First-principles data

rhombohedral Mn₃P₃N₈ in No. 166 by DFT-PBE → ρ 5.16 g cm⁻³, cohesive energy 4.78 eV per atom, DOS at the Fermi level 0.21 per eV per atom
Y2Co9Ni8 in R-3m by DFT (r2SCAN) → maximum on-site magnetic moment 1.91 μB, saturation magnetisation μ_0M_s 0.94 T, magnitude of the spin polarisation of the Fermi-level density of states 57 %, lowest energy among non-FM spin configurations, referenced to FM 114 meV per magnetic atom
tetragonal Sm₂Pt₂In in No. 127 by DFT-PBE → mean atomic volume 23 Å3/atom
hexagonal Zr₅Sn in No. 189 by DFT (r2SCAN) → net spin moment 0.0 Bohr magnetons per atom